When Sc2AgZn6 intermetallic in P6/mmm is calculated with r2SCAN meta-GGA, the EFG tensor eigenvalue Vzz for Sc is -1.17 ×10²¹ V/m², the EFG asymmetry parameter η at the Sc site is 0.00, the size of the Sc NMR quadrupolar coupling CQ is 6.25 MHz, the highest ν_NQR(Sc) is 1.34 MHz, the EFG tensor eigenvalue Vzz for Ag is -1.30 ×10²¹ V/m² and the EFG asymmetry parameter η at the Ag site is 0.00.